First-principles data

Formula & Case & Method & Remark & Electron band mass [m₀] \\
\hline
CdI2-type hafnium disulfide & +3% equibiaxial strain in (0001) & DFT-PBE & doubtful & 0.73 \\